Computed values

1. Zr2Si [I4/mcm, #140], O-vacancy pair (O_i–V_Zr): RPBE (remark: not checked against measurements) relative formation energy of O (most stable site = 0) under extreme Zr-rich conditions, at which a native defect forms at no energy cost 4.00 eV, relative formation energy of O (most stable site = 0) under extreme Si-rich conditions, at which a native defect forms at no energy cost 2.17 eV, formation energy above that of the most favorable O site, for chemical potentials at the middle of their allowed range 3.08 eV
2. Al3Ti [I4/mmm, #139], O-vacancy pair (O_i–V_Ti), D022 structure: PBEsol (remark: not checked against measurements) relative formation energy of O (most stable site = 0) under extreme Al-rich conditions, at which a native defect forms at no energy cost 0.00 eV, relative formation energy of O (most stable site = 0) under extreme Ti-rich conditions, at which a native defect forms at no energy cost 1.52 eV, formation energy above that of the most favorable O site, for chemical potentials at the middle of their allowed range 0.59 eV